{"formula": "AcN7P2Si2", "sg": "Pmn21", "case": "(100)-oriented surface", "xc": "r²SCAN", "surface energy γ [J m⁻²]": 1.9}
{"formula": "HfTiZnN", "sg": "Cmcm", "case": "(010) surface", "xc": "r²SCAN", "surface energy γ [J m⁻²]": 1.7}
{"formula": "Pd3ThSe4", "sg": "Pm-3n", "case": "(110) surface", "xc": "r2SCAN+rVV10", "surface energy γ [J m⁻²]": 0.8}
{"formula": "SmAlO3", "sg": "R-3c", "case": "(12-32) surface", "xc": "r²SCAN", "surface energy γ [J m⁻²]": 1.7}
{"formula": "Al8As9Hg", "sg": "I-4m2", "case": "(100)-oriented surface", "xc": "r²SCAN", "surface energy γ [J m⁻²]": 0.8}
{"formula": "AuLa", "sg": "Pm-3m", "case": "(110)-oriented surface", "xc": "PBE", "surface energy γ [J m⁻²]": 0.7}
{"formula": "MoS3", "sg": "P21/m", "case": "(101)-oriented surface", "xc": "r2SCAN+rVV10", "remark": "perhaps lowered by a distortion", "surface energy γ [J m⁻²]": 0.3}
{"formula": "Ag5Au3O12Sn4", "sg": "P-62m", "case": "(11-20)-oriented surface", "xc": "r²SCAN", "surface energy γ [J m⁻²]": 0.9}
{"formula": "BaTh2N3", "sg": "P-3m1", "case": "(01-13) surface", "xc": "r²SCAN", "surface energy γ [J m⁻²]": 0.9}
{"formula": "Cu2ZnZr", "sg": "Fm-3m", "case": "(100)-oriented surface", "xc": "r²SCAN", "surface energy γ [J m⁻²]": 2.0}
{"formula": "Al3IrLa3Ni2", "sg": "P-62m", "case": "(21-31)-oriented surface, spin-restricted", "xc": "r²SCAN", "surface energy γ [J m⁻²]": 1.2}
{"formula": "SrC6", "sg": "P63/mmc", "case": "(0001) surface", "xc": "r2SCAN+rVV10", "surface energy γ [J m⁻²]": 0.5}
{"formula": "BaP", "sg": "Fm-3m", "case": "(210)-oriented surface", "xc": "r2SCAN+rVV10", "surface energy γ [J m⁻²]": 0.6}
{"formula": "As5CsPa2Th2", "sg": "R-3m", "case": "(0001)-oriented surface, differently terminated", "xc": "PBE", "surface energy γ [J m⁻²]": 0.6}
{"formula": "CoLaSi2", "sg": "Cmcm", "case": "(131)-oriented surface", "xc": "r²SCAN", "surface energy γ [J m⁻²]": 1.2}
{"formula": "AsLa2", "sg": "I4/mmm", "case": "(101)-oriented surface", "xc": "PBE", "surface energy γ [J m⁻²]": 0.8}
{"formula": "LaRh3B2", "sg": "P6/mmm", "case": "(10-10) surface", "xc": "r²SCAN", "surface energy γ [J m⁻²]": 2.0}
{"formula": "ThZr2W3Re3", "sg": "P-3m1", "case": "(0001) surface, another cut", "xc": "r²SCAN", "surface energy γ [J m⁻²]": 2.0}
{"formula": "L12 Pt3Sn", "sg": "Pm-3m", "case": "(111) surface", "xc": "r2SCAN+rVV10", "surface energy γ [J m⁻²]": 1.7}
{"formula": "B2 LaTl", "case": "(210)-oriented surface", "xc": "PBE", "surface energy γ [J m⁻²]": 0.8}
{"formula": "HfZr2", "sg": "Cm", "case": "(401)-oriented surface", "xc": "r²SCAN", "surface energy γ [J m⁻²]": 1.9}
{"formula": "Al2O7Rh2Zn", "sg": "R3m", "case": "(10-11)-oriented surface", "xc": "r²SCAN", "remark": "may be polar", "surface energy γ [J m⁻²]": 1.8}
{"formula": "Ba2CaPd2", "sg": "P4/mbm", "case": "(100)-oriented surface, differently terminated", "xc": "r²SCAN", "surface energy γ [J m⁻²]": 0.5}
{"formula": "Sb3SiZr5", "sg": "P63/mcm", "case": "(10-10)-oriented surface", "xc": "r²SCAN", "surface energy γ [J m⁻²]": 1.2}
{"formula": "Ir2KP2", "sg": "I4/mmm", "case": "(001)-oriented surface", "xc": "r²SCAN", "surface energy γ [J m⁻²]": 0.4}
{"formula": "Ho2RhSi3", "sg": "P63/mmc", "case": "(10-12) surface", "xc": "r²SCAN", "surface energy γ [J m⁻²]": 1.6}
{"formula": "ordered Ta0.5Nb0.5ON", "sg": "P-1", "case": "(001)-oriented surface", "xc": "r2SCAN+rVV10", "surface energy γ [J m⁻²]": 1.9}
{"formula": "L12 Ir3Sc", "case": "(110)-oriented surface", "xc": "PBE", "surface energy γ [J m⁻²]": 2.3}
{"formula": "Ga3Zr", "sg": "I4/mmm", "case": "(101)-oriented surface", "xc": "r²SCAN", "surface energy γ [J m⁻²]": 1.3}
{"formula": "TiS2", "sg": "Immm", "case": "(001) surface", "xc": "PBE", "surface energy γ [J m⁻²]": 0.0}
{"formula": "CaNiSi", "sg": "Pnma", "case": "(101)-oriented surface, spin-restricted", "xc": "r²SCAN", "surface energy γ [J m⁻²]": 0.7}
{"formula": "KAuGe", "sg": "P63/mmc", "case": "(11-20) surface", "xc": "PBE", "surface energy γ [J m⁻²]": 0.3}